First-principles data

PBEsol, harmonic predicts that CsSrHTe [P-6m2] (element: Sr) has a Sr RMS thermal displacement per Cartesian direction at 298 K from PBEsol of 0.132 Å.